Simulation summary

[PBE] NiSbTe4 in No. 10: density of electronic states g(E) within roughly 0.2 eV on either side of the Fermi level = 0.615 states/eV per atom
[rev-vdW-DF2] Ag2AlBC2 in No. 187, at the lattice parameters of Na2AlBC2: density of electronic states g(E) within roughly 0.2 eV on either side of the Fermi level = 0.248 states/eV per atom
[PW91] MoCo in No. 187, at the lattice parameters of MoRu: density of electronic states g(E) within roughly 0.2 eV on either side of the Fermi level = 1.149 states/eV per atom, average Fermi velocity = 3.504 10⁵ m/s, spin polarisation near the Fermi level = -14.84 %, maximum site-projected spin moment = 0.808 μ_B
[LDA] ordered Hf0.25Ti0.75 in No. 187: density of electronic states g(E) within roughly 0.2 eV on either side of the Fermi level = 1.019 states/eV per atom, average Fermi velocity = 2.513 10⁵ m/s
[r2SCAN] PdNi3Ge2Si2 in No. 6: density of electronic states g(E) within roughly 0.2 eV on either side of the Fermi level = 0.293 states/eV per atom
[LDA] WTiO4 in No. 65, +2% (010) biaxial strain: density of electronic states g(E) within roughly 0.2 eV on either side of the Fermi level = 0.681 states/eV per atom
[PBEsol] InGaNAs in No. 160, [11-20] axis strained uniaxially by -1.5%: density of electronic states g(E) within roughly 0.2 eV on either side of the Fermi level = 0.316 states/eV per atom, total energy per atom referenced to zero strain = 0.926 meV/atom, applied uniaxial stress (σ > 0 for tension) = -0.896 GPa
[PBEsol] LaNi2P2 in No. 139, [110] axis strained uniaxially by +2%: density of electronic states g(E) within roughly 0.2 eV on either side of the Fermi level = 0.389 states/eV per atom
[PBE] MnFe2 in No. 69: density of electronic states g(E) within roughly 0.2 eV on either side of the Fermi level = 1.145 states/eV per atom, average Fermi velocity = 3.019 10⁵ m/s, spin polarisation near the Fermi level = 45.87 %, maximum site-projected spin moment = 2.155 μ_B
[SCAN] WCrO6 in P4/mmm: density of electronic states g(E) within roughly 0.2 eV on either side of the Fermi level = 0.392 states/eV per atom
[PBE] L12 AuCu3, [001] axis strained uniaxially by +2%: density of electronic states g(E) within roughly 0.2 eV on either side of the Fermi level = 0.297 states/eV per atom, average Fermi velocity = 8.322 10⁵ m/s
[PBE] Ga3NAs2 in No. 156, [0001] axis strained uniaxially by -1%: density of electronic states g(E) within roughly 0.2 eV on either side of the Fermi level = 0.101 states/eV per atom, total energy per atom referenced to zero strain = 0.957 meV/atom, applied uniaxial stress (σ > 0 for tension) = -1.464 GPa
[LDA] MnFe2Ni3 in No. 123, under biaxial strain of +1.6% in the (001) plane, other dimensions fixed: density of electronic states g(E) within roughly 0.2 eV on either side of the Fermi level = 1.205 states/eV per atom, spin polarisation near the Fermi level = -19.73 %, maximum site-projected spin moment = 2.239 μ_B, total energy per atom referenced to zero strain = 8.875 meV/atom, mean in-plane stress (negative in compression) = 8.202 GPa
[WC] TaNbC2 in P-6m2: density of electronic states g(E) within roughly 0.2 eV on either side of the Fermi level = 0.447 states/eV per atom, average Fermi velocity = 5.935 10⁵ m/s
[PBE] Sr2MgBiO6 in No. 225: density of electronic states g(E) within roughly 0.2 eV on either side of the Fermi level = 0.598 states/eV per atom, GH = 52.33 GPa, modulus of elasticity (Hill average) = 134.5 GPa, c11 = 196.7 GPa, c12 = 57.90 GPa, c44 = 43.26 GPa
[LDA] ZrAl in No. 123: density of electronic states g(E) within roughly 0.2 eV on either side of the Fermi level = 0.747 states/eV per atom, average Fermi velocity = 4.950 10⁵ m/s
[PBEsol] Al in Fm-3m: density of electronic states g(E) within roughly 0.2 eV on either side of the Fermi level = 0.384 states/eV per atom, average Fermi velocity = 14.91 10⁵ m/s, GH = 35.55 GPa, modulus of elasticity (Hill average) = 93.33 GPa, c11 = 122.9 GPa, c12 = 63.16 GPa [measured: shear modulus = 25 GPa (fcc, 298 K), Young's modulus = 69 GPa (bulk), C11 = 108 GPa (fcc, single crystal, 298 K), C12 = 62.2 GPa (cubic, single crystal)]
[PBEsol] Hf2Ag in No. 139: density of electronic states g(E) within roughly 0.2 eV on either side of the Fermi level = 0.416 states/eV per atom, average Fermi velocity = 4.700 10⁵ m/s
[r2SCAN] TiPtSi2 in P4/mmm, on the lattice of TiNiSi2: density of electronic states g(E) within roughly 0.2 eV on either side of the Fermi level = 0.509 states/eV per atom, average Fermi velocity = 4.810 10⁵ m/s
[optB88-vdW] Ge3C in No. 186, under biaxial strain of +2.25% in the (0001) plane, other dimensions fixed: density of electronic states g(E) within roughly 0.2 eV on either side of the Fermi level = 0.146 states/eV per atom
[LDA] MgCrPBr in Pmm2, +3% shear strain between [010] and [001]: density of electronic states g(E) within roughly 0.2 eV on either side of the Fermi level = 0.373 states/eV per atom, average Fermi velocity = 3.044 10⁵ m/s, spin polarisation near the Fermi level = 99.73 %, maximum site-projected spin moment = 3.593 μ_B, total energy per atom referenced to zero strain = 0.912 meV/atom, shear component of the stress tensor = 0.416 GPa
[PBE] Pb3Ge2Si in No. 156, at 0.5 GPa: density of electronic states g(E) within roughly 0.2 eV on either side of the Fermi level = 0.151 states/eV per atom
[revPBE] Fe3PtNi2 in No. 12: density of electronic states g(E) within roughly 0.2 eV on either side of the Fermi level = 0.609 states/eV per atom, spin polarisation near the Fermi level = -49.99 %, maximum site-projected spin moment = 2.831 μ_B
[PBEsol+SOC] hexagonal tungsten monocarbide in No. 187: density of electronic states g(E) within roughly 0.2 eV on either side of the Fermi level = 0.147 states/eV per atom
[r2SCAN+rVV10] Zr5C2N3 in No. 12, +1.5% axial strain along [100] at fixed cross-section: density of electronic states g(E) within roughly 0.2 eV on either side of the Fermi level = 0.271 states/eV per atom
[PBEsol] PtCoSe2 in R-3m: density of electronic states g(E) within roughly 0.2 eV on either side of the Fermi level = 0.777 states/eV per atom, average Fermi velocity = 2.990 10⁵ m/s
[MS2] Sn2S3Se in P3m1, at 1.5 GPa (remark: doubtful): density of electronic states g(E) within roughly 0.2 eV on either side of the Fermi level = 0.115 states/eV per atom
[PW91] MnFePd3Ni3 in No. 38: density of electronic states g(E) within roughly 0.2 eV on either side of the Fermi level = 0.670 states/eV per atom, spin polarisation near the Fermi level = -44.86 %, maximum site-projected spin moment = 3.499 μ_B
[PBE] LiAg2Al in Fm-3m: density of electronic states g(E) within roughly 0.2 eV on either side of the Fermi level = 0.278 states/eV per atom, average Fermi velocity = 12.03 10⁵ m/s
[LDA] TiOHCl in No. 25: density of electronic states g(E) within roughly 0.2 eV on either side of the Fermi level = 0.575 states/eV per atom, average Fermi velocity = 1.701 10⁵ m/s, spin polarisation near the Fermi level = -6.62 %, maximum site-projected spin moment = 0.757 μ_B
[LDA] SnMoSe4 in No. 187, under biaxial strain of -3% in the (0001) plane, other dimensions fixed: density of electronic states g(E) within roughly 0.2 eV on either side of the Fermi level = 0.403 states/eV per atom
[r2SCAN] W2NbCN2 in No. 6: density of electronic states g(E) within roughly 0.2 eV on either side of the Fermi level = 0.318 states/eV per atom